Calculated properties

clean (0001) surface of ruthenium, reaction Ru(tmm)(CO)3 → C7H5O3Ru* + H* (by C-H scission; Ru(tmm)(CO)3 = tricarbonyl(trimethylenemethane)ruthenium) at a full inhibitor layer of hexafluoroacetylacetone (enol) (bound by Hhfac → C5HO2F6* + ½ H2; 2.5 per nm²), A = 1.57 nm² per cell
functional: r2SCAN+rVV10
remark: the inhibitors move aside, over an unknown barrier
Bader charge on the reacting Ru atom in the transition state: 0.12 e
Bader charge on the reacting C atom in the transition state: -0.37 e
Bader charge on the reacting H atom in the transition state: -0.01 e

F-terminated amorphous HfO2 (6.7 F nm⁻²), reaction F* + HfCp(NMe2)3 → NMe2* + Hf(C5H5)F(NMe2)2 (HfCp(NMe2)3 = (cyclopentadienyl)tris(dimethylamido)hafnium), supercell area 1.19 nm², p_gas = 10 Pa
functional: transition-state theory on rev-vdW-DF2//r2SCAN+rVV10
remark: not checked against measurements; one patch of a glass that a learned potential made; the slab has a lower form
−kB d ln k_des/d(1/T) of the gaseous product at 250 °C: 0.98 eV
log10 of the rate coefficient for desorption of the gaseous product in s⁻¹ at 250 °C: 10.9

bare TiN(100) slab, reaction Ru(cymene)(chd) → Ru(cymene)* + chd* (Ru(cymene)(chd) = (1,3-cyclohexadiene)(p-cymene)ruthenium) at a full inhibitor layer of acetic acid (bound by AcOH → C2H3O2* + ½ H2; 5.6 per nm²), A = 1.78 nm² per cell
functional: optB88-vdW//r2SCAN+rVV10
remark: not checked against measurements; a surface atom is drawn up, over an unknown barrier; from a constrained structure, not a true saddle; its electronic state is in doubt; the inhibitors move aside, over an unknown barrier
ETS − E(separated reactants): 5.73 eV
activation barrier from the adsorbed state: 6.56 eV

bare W(110), reaction CH3S* + H2O → MeSH + OH* at a full inhibitor layer of methanethiol (bound by MeSH → CH3S* + ½ H2; 8.1 per nm²), 1.48 nm² cell
functional: r2SCAN+rVV10
remark: this method missed its lab check on layers' densities and losses; other bonds change too
overall reaction energy, separated reactants to separated products: 0.71 eV

amorphous MoO3 with an OH density of 4.1 nm⁻², as a model of native Mo oxide, reaction [C5H4N]H* + HfCl4 → [C5H4N]HfCl3* + HCl at a full inhibitor layer of pyridine (bound by pyridine → C5H4N* + H*; 2.0 per nm²), A = 1.46 nm² per cell
functional: r2SCAN+rVV10
remark: not checked against measurements; a structure isn't fully relaxed; one patch of a glass that a learned potential made
overall reaction energy, separated reactants to separated products: 0.09 eV

a-SiO2 (4.1 OH/nm²), bis(1-dimethylamino-2-propoxo)nickel adsorbed, A = 1.45 nm² per cell
functional: optB88-vdW//r2SCAN+rVV10
remark: not checked against measurements; one patch of a glass that a learned potential made; the slab has a lower form
adsorption energy for molecular (undissociated) adsorption, negative if favourable: -2.22 eV

clean (100) surface of copper, reaction Ru(tmm)(CO)3 → Ru(tmm)(CO)2* + CO* (Ru(tmm)(CO)3 = tricarbonyl(trimethylenemethane)ruthenium) at a full inhibitor layer of aniline (bound by aniline → C6H6N* + ½ H2; 3.9 per nm²), less one molecule per cell,, A = 1.01 nm² per cell
functional: r2SCAN+rVV10
remark: the inhibitors move aside, over an unknown barrier
r‡(Ru–C) for the reacting atoms: 2.59 Å
r‡(Ru–Cu) for the reacting atoms: 2.68 Å
r‡(C–Cu) for the reacting atoms: 1.87 Å

clean (110) surface of molybdenum, reaction C5H14NSi* → CH2* + C4H12NSi* at a full inhibitor layer of (dimethylamino)trimethylsilane (bound by SiMe3(NMe2) → SiC5H14N* + ½ H2; 2.0 per nm²), A = 1.54 nm² per cell
functional: transition-state theory on r2SCAN+rVV10
remark: this method missed its lab check on layers' densities and losses; the products may lie far above their lowest places; with estimated vibrations
log10(k_rev/s⁻¹) at 250 °C: 7.1